Computed values

## hydroxylated monoclinic HfO2(001), with 7.6 bridging OH per nm², C atom (in C11H24HfN3; bonded to 3 H and N; C-N 1.47 Å; one of 2 alike) of reacted HfCp(NMe2)3 (turned into C11H24HfN3 (with H from the slab, on Hf and O)), coverage 0.95 per nm²
HSE06 ΔSCF on r²SCAN+rVV10 geometries results
remark: not checked against measurements; other products may be lower
core-level C 1s binding-energy shift (relative to C bonded to 3 H and N in gaseous HfCp(NMe2)3): -0.33 eV

## O-deficient antipolar orthorhombic (Pbca) Hf0.5Zr0.5O2 with 3.12% of the O sites vacant, uncompensated, in-plane lattice fixed to the polar phase's (111) plane at 0% biaxial strain, most stable orientation of this phase, one Hf16Zr16O62 special quasirandom structure
DFT (PBEsol) results
remark: not checked against measurements
theoretical band gap (counting any defect levels): 1.42 eV